Crystal  Functional  Remark  Result
a-Ga0.9Be0.1O1.45/GaN interface  r2SCAN with hybrid band edges  a learned potential made the glass; this method failed a lab check: barrier for electrons  electron barrier 0.60 eV
Sc3RuC4/BP(001)  r2SCAN with HSE06 band edges  this method failed its lab check  electron barrier 0.67 eV; hole barrier 1.27 eV